Simulation summary

crystal  symmetry  case  functional  remark  result
hcp Ni  P6$_3$/mmc  (0001) slab, 6.1 Å thick layer  DFT-PBEsol  -  N(E) within ~0.2 eV of E$_F$ 2.134 states/eV per atom; spin polarization P close to the Fermi level -84.11 %; highest spin moment of any atom 0.739 Bohr magnetons
WSi2  -  (101) film, about 9 Å thick, with As for the outermost Si  DFT-PBEsol  -  N(E) within ~0.2 eV of E$_F$ 0.273 states/eV per atom
PtTe  R$\bar{3}$m  sheet, thickness of 2 layers  PBE+D3(BJ)  -  N(E) within ~0.2 eV of E$_F$ 0.463 states/eV per atom
CaF2-type CoSi$_2$  -  (111) slab, 9.2 Å thick layer  r²SCAN+rVV10  -  N(E) within ~0.2 eV of E$_F$ 0.683 states/eV per atom
Ag$_2$Li$_2$Sc  C2/m  -  DFT-PBEsol  -  N(E) within ~0.2 eV of E$_F$ 0.450 states/eV per atom
FeW3  Fm-3m  (110) surface, 8.7 Å film  DFT-PBE  -  N(E) within ~0.2 eV of E$_F$ 0.971 states/eV per atom; spin polarization P close to the Fermi level 1.74 %; highest spin moment of any atom 2.162 Bohr magnetons
TiSnS2Se2  C2/m  sheet, 1 layer  DFT-PBE  -  N(E) within ~0.2 eV of E$_F$ 0.216 states/eV per atom
Sn  Fm-3m  (311) surface, 8.6 Å film  DFT (LDA)  doubtful: the cells may differ in a second way, such as a distortion that only some of them made, so their differences needn't come from the stated change  N(E) within ~0.2 eV of E$_F$ 0.568 states/eV per atom
WMoSi4  Cmmm  (100) surface, 9.0 Å film  DFT-r2SCAN  -  N(E) within ~0.2 eV of E$_F$ 0.388 states/eV per atom
Ni2GeSi  Pmm2  (110) surface, 6.9 Å film  RPBE  -  N(E) within ~0.2 eV of E$_F$ 0.374 states/eV per atom
CrB  Cmcm  (001) surface, 4.3 Å film  rev-vdW-DF2  -  N(E) within ~0.2 eV of E$_F$ 0.762 states/eV per atom; spin polarization P close to the Fermi level 14.90 %; highest spin moment of any atom 1.041 Bohr magnetons
Pt$_3$Ta  Pmmn  (100) slab, 4.6 Å thick layer  DFT-r2SCAN  -  N(E) within ~0.2 eV of E$_F$ 0.818 states/eV per atom
ordered TaAs$_{0.5}$P$_{0.5}$  Imm2  (010) slab, 8.6 Å thick layer  DFT-PBEsol  -  N(E) within ~0.2 eV of E$_F$ 0.660 states/eV per atom
AgCo  P$\bar{6}$m2  (11$\bar{2}$0) slab, 8.1 Å thick layer  RPBE  -  N(E) within ~0.2 eV of E$_F$ 1.090 states/eV per atom; spin polarization P close to the Fermi level -71.04 %; highest spin moment of any atom 1.956 Bohr magnetons
ordered TiSi$_{0.5}$Ge$_{0.5}$  P$\bar{6}$m2  (010) slab, 5.2 Å thick layer  DFT-PBEsol  -  N(E) within ~0.2 eV of E$_F$ 0.929 states/eV per atom
Al$_3$CoNi$_2$  P$\bar{3}$m1  (10$\bar{1}$0) slab, 10.5 Å thick layer  DFT-PBEsol  -  N(E) within ~0.2 eV of E$_F$ 0.653 states/eV per atom